Simulation summary

Formula  Case  Functional  Remark  Result
amorphous In-Ga-Zn oxide (In:Ga:Zn = 2:3:1)  O atom (bonded to 2 In and 1 Ga; 3.03 Å from the defect) at an O vacancy holding one H (charge +1; as H on metal; the missing O was bonded to 1 In and 2 Ga; nearest metals Ga at 1.8 Å, In at 1.9 Å, Ga at 2.8 Å, Ga at 3.3 Å and Ga at 3.4 Å)  LAK on r²SCAN geometries  such values missed their lab check; a learned potential made the glass  NQCC C_Q for ¹⁷O 4.50 MHz
amorphous Ga-Zn oxide (Ga:Zn = 1:1)  O atom (bonded to 2 Ga and 1 Zn; 3.48 Å from the defect) at interstitial H (charge -1; as a hydroxyl; nearest metals Zn at 2.4 Å, Zn at 2.5 Å, Ga at 2.6 Å, Ga at 2.7 Å and Zn at 2.7 Å)  r²SCAN  such values missed their lab check; a learned potential made the glass; metals trap two of the electrons; includes a lasting rearrangement of the glass  NQCC C_Q for ¹⁷O 5.58 MHz; asymmetry ηQ of the quadrupole coupling tensor 0.10